{"formula": "monoclinic ZrO2", "sg": "P2_1/c", "case": "Y_Zr-N_O associate, charge -1, spin 1/2, on the O site with 4 Zr at a mean 2.21 Å, about C1 symmetry, nucleus: Y with 6 O at 2.15 to 2.34 Å and 1 N at 2.46 Å, part of the defect, 2.46 Å from the atom with the most spin", "xc": "HSE", "remark": "this charge is never the stable one; the isotropic part lacks core polarization", "⁸⁹Y isotropic hyperfine coupling constant [MHz]": -15.6, "axial component b of the ⁸⁹Y hyperfine tensor (where A∥ = a + 2b) [MHz]": -5.56}
{"formula": "zircon (ZrSiO4)", "case": "V_O-Y_Zr associate, charge 0, spin 1/2, about Cs symmetry, nucleus: Y with 7 O at 2.17 to 2.37 Å, part of the defect, 3.7 Å from the atom with the most spin", "xc": "HSE", "remark": "this charge is never the stable one; the isotropic part lacks core polarization", "⁸⁹Y isotropic hyperfine coupling constant [MHz]": -9.55, "axial component b of the ⁸⁹Y hyperfine tensor (where A∥ = a + 2b) [MHz]": -2.20}
{"formula": "cubic Y2O3", "sg": "Ia-3", "case": "Si on Y's site next to a vacancy of Y, charge -1, spin 1/2, on the Y site with 6 O at a mean 2.28 Å and the Y site with 6 O at a mean 2.28 Å, about C1 symmetry, nucleus: Y with 6 O at 2.20 to 2.55 Å, 2.21 Å from the atom with the most spin", "xc": "HSE", "remark": "this charge is never the stable one; the isotropic part lacks core polarization", "⁸⁹Y isotropic hyperfine coupling constant [MHz]": 8.31, "axial component b of the ⁸⁹Y hyperfine tensor (where A∥ = a + 2b) [MHz]": -0.31}
{"formula": "monoclinic HfO2", "sg": "P2_1/c", "case": "Y_Hf-Nb_Hf associate, charge -1, spin 1/2, about C1 symmetry, nucleus: Y with 7 O at 2.17 to 2.36 Å, part of the defect, 3.3 Å from the atom with the most spin", "xc": "DD-PBE0 on HSE06 geometries", "remark": "hardly checked against measurements for such a metal; the isotropic part lacks core polarization", "⁸⁹Y isotropic hyperfine coupling constant [MHz]": -1.62, "axial component b of the ⁸⁹Y hyperfine tensor (where A∥ = a + 2b) [MHz]": -0.17}
{"formula": "A-La2O3", "case": "Y_La-Al_La associate, charge +1, spin 1/2, about C1 symmetry, nucleus: Y with 7 O at 2.25 to 2.61 Å, part of the defect, 2.47 Å from the atom with the most spin", "xc": "PBEsol on HSE06 geometries", "remark": "a lower, rearranged state exists; the isotropic part lacks core polarization", "⁸⁹Y isotropic hyperfine coupling constant [MHz]": 5.45, "axial component b of the ⁸⁹Y hyperfine tensor (where A∥ = a + 2b) [MHz]": 0.15}